DFT results

low-density amorphous InGaZnO4 (5.24 g/cm³) containing one interstitial O2 molecule (averaged over void-adjacent sites) was studied in DD-PBE0 (remark: a learned potential made the glass; not checked against measurements; only 4 of 8 sites gave a value; it may sooner change its charge at most sites; a lower hop is often missed; one hop doesn't show how mobile it is; the sites that gave a value needn't be typical), where its lowest Em (single O2 hop, q = 0) equals 2.03 eV.